1. Pt₂AuCu₅ (I4/mmm, #139): r²SCAN+SOC heat of formation -0.11 eV atom⁻¹
2. LuRhAu₂ (P4/mmm, #123): BEEF-vdW heat of formation -0.67 eV atom⁻¹
3. Pb₃S₂BrCl (Cm, #8): mBEEF heat of formation -0.83 eV atom⁻¹
4. MnCo2Pd (P4mm): AM05 heat of formation 0.07 eV atom⁻¹
5. TaNbRu₃ (Cmcm, #63): rev-vdW-DF2 (remark: doubtful: it includes the strain energy of another functional's geometry) heat of formation -0.18 eV atom⁻¹
6. CaIn₂O₄ (Cmcm, #63): BLYP heat of formation -2.13 eV atom⁻¹
7. Cr₃Co₄Zn (R3̄m, #166): BEEF-vdW (remark: doubtful: it includes the strain energy of another functional's geometry) heat of formation 0.13 eV atom⁻¹
8. BaMgAg (P4/nmm, #129): r²SCAN+rVV10+SOC heat of formation -0.17 eV atom⁻¹
9. Ge3S2Se (Cmcm): hybrid DFT (HSE06) (remark: doubtful: it includes the strain energy of another functional's geometry) heat of formation -0.13 eV atom⁻¹
10. Ti₈Mo₂NiPt (I4/mmm, #139): hybrid DFT (HSE06) (remark: doubtful: it includes the strain energy of another functional's geometry) heat of formation -0.23 eV atom⁻¹
11. WB₂ (Pmmn, #59): DFT (r2SCAN) heat of formation -0.35 eV atom⁻¹
12. Mg₂Al₂Se₃Te₂ (P3̄m1, #164): SCAN (remark: doubtful: it includes the strain energy of another functional's geometry) heat of formation -1.01 eV atom⁻¹
13. Ti₃S (R3̄c, #167): r²SCAN+rVV10 (remark: doubtful: it includes the strain energy of another functional's geometry) heat of formation -0.69 eV atom⁻¹
14. HfTiZn2 (Fm-3m): PET-OMAD-S (machine-learned potential) heat of formation -0.21 eV atom⁻¹
15. ScRuZn₂ (I4/mmm, #139): hybrid DFT (HSE06) (remark: doubtful: it includes the strain energy of another functional's geometry) heat of formation -0.47 eV atom⁻¹
16. LaAuO₃ (P2₁/m, #11): PBEsol+D3(BJ) (remark: doubtful: it includes the strain energy of another functional's geometry) heat of formation -1.93 eV atom⁻¹
17. MnFeCoSn (Pmmm, #47): optB88-vdW (remark: doubtful: it includes the strain energy of another functional's geometry) heat of formation 0.11 eV atom⁻¹
18. Pt₆SiGe (I4̄2m, #121): DFT (LDA) (remark: doubtful: it includes the strain energy of another functional's geometry) heat of formation -0.42 eV atom⁻¹
19. GaAl2N2As (I-4m2): DFT (r2SCAN) heat of formation -0.64 eV atom⁻¹
20. ZrTiSi₂ (P2₁/m, #11): DFT (PBEsol) heat of formation -0.91 eV atom⁻¹
21. InAsO4 (I41/a): r²SCAN+rVV10 heat of formation -1.68 eV atom⁻¹; vs experimental value: InAsO4 (phase not stated): formation enthalpy = -233.8 kcal/mol (298 K)
22. BaSrSb (P4/nmm, #129): SOGGA heat of formation -0.79 eV atom⁻¹
23. Ge₇S₂Se₂Te₃ (R3̄m, #166): PET-OMat-S (machine-learned potential) heat of formation -0.13 eV atom⁻¹
24. Mg₆GaAl (Amm2, #38): hybrid DFT (HSE06) heat of formation -0.01 eV atom⁻¹